Simulation summary

tetragonal SrTiO3 (I4/mcm), Mg on Ti's site, charge -1, spin 1/2, about C1 symmetry, nucleus: Ti with 6 O at 1.87 to 2.08 Å, 1.95 Å from the atom with the most spin by DD-PBE0 on HSE06 geometries (remark: this charge is never the stable one; some of the distortion may be the host's own) -> ⁴⁷Ti Fermi contact term a_iso 4.17 MHz, axial component of the ⁴⁷Ti hyperfine tensor, (A∥ − a_iso)/2 -0.20 MHz, quadrupole coupling constant eQV_zz/h for titanium-47 22.4 MHz, atomic spin population (Voronoi partitioning) -0.035 electrons
rutile titanium(IV) oxide (P42/mnm), Al_Ti–V_O complex, charge +2, spin 1/2, about C1 symmetry, nucleus: Ti with 6 O at 1.80 to 2.20 Å, 2.2 Å from the atom with the most spin by r2SCAN on HSE06 geometries (remark: in a test radical the isotropic part was over 25% off the all-electron value) -> ⁴⁷Ti Fermi contact term a_iso 3.07 MHz, axial component of the ⁴⁷Ti hyperfine tensor, (A∥ − a_iso)/2 0.22 MHz